Compound & System & Theory & Remark & Binding energy (BE) relative to gas-phase atomic H (E$_{F}$ − E$_{VBM}$ = 0 in Si$_{0.75}$Ge$_{0.25}$, positive means bound) [eV] & H binding energy relative to the gas-phase atom (positive when bound, E$_{F}$ midway between the VBM and CBM of Si$_{0.75}$Ge$_{0.25}$) [eV] & Binding energy relative to an isolated H atom with the Fermi level at the conduction band minimum of Si$_{0.75}$Ge$_{0.25}$ (positive = bound) [eV] \\
\hline
In on Si's site with added H near the interface of SiO2 on Si0.75Ge0.25(001) strained to Si & 3.5 Å deep in Si$_{0.75}$Ge$_{0.25}$, measured from interface 1 & r2SCAN meta-GGA & one site in one model; not checked against measurements & 2.11 & 1.82 & 1.54 \\